Calculated properties

## the gas-phase protolysis Zn(C2H5)2 + HCl → Zn(C2H5)Cl + C2H6
transition-state theory with Eckart tunneling on PW6B95-D3(BJ)//ωB97X-D3(BJ) results
remark: the same calculation in ωB97M-V missed its lab check on rates
log₁₀[k_∞(100 °C)/(cm³ molec⁻¹ s⁻¹)]: -16.1
log₁₀[k_∞(200 °C)/(cm³ molec⁻¹ s⁻¹)]: -15.5
log₁₀[k_∞(300 °C)/(cm³ molec⁻¹ s⁻¹)]: -15.1
log₁₀[k_∞(400 °C)/(cm³ molec⁻¹ s⁻¹)]: -14.8

## polar o-Hf0.5Zr0.5O2 with 12.5% of the cations replaced by La and 3.12% of the O sites left vacant as compensation, (001) film, +2% biaxial strain, Hf14Zr14La4O62 SQS cell, single domain, axis 1 = long axis, axis 3 ∥ P (fluorite reference)
r²SCAN+rVV10 results
remark: not checked against measurements; the polar phase is strongly distorted
33 component of the piezoelectric stress tensor e: -1.22 C/m2
31 component of the piezoelectric stress tensor e: -1.89 C/m2
32 component of the piezoelectric stress tensor e: -1.70 C/m2
15 component of the piezoelectric stress tensor e: -0.21 C/m2
24 component of the piezoelectric stress tensor e: 0.47 C/m2

## Si(100)-(2×1), with one H on each dimer atom, reaction Si-H* + Si2Cl6 → Si-Si(SiCl3)Cl2* + HCl, 1.18 nm² cell, gas at 10 Pa
transition-state theory on rev-vdW-DF2//r²SCAN+rVV10 results
remark: this method missed its lab check on sticking probabilities; with estimated vibrations
lg(r_net / s⁻¹) per site, competing pathways excluded, T = 150 °C: -16.1
lg(r_net / s⁻¹) per site, competing pathways excluded, T = 250 °C: -13.1
lg(r_net / s⁻¹) per site, competing pathways excluded, T = 350 °C: -11.1
lg(r_net / s⁻¹) per site, competing pathways excluded, T = 450 °C: -9.6

## polar o-Hf0.5Zr0.5O2 with 6.25% of the cations replaced by Sc and 1.56% of the O sites left vacant as compensation, (111) layer biaxially strained by +3%, one Hf15Zr15Sc2O63 quasirandom cell, no configurational averaging
GGA-PBEsol results
remark: not checked against measurements
a: 5.296 Å
unit-cell dimension along the b axis: 5.094 Å
unit-cell parameter c: 5.115 Å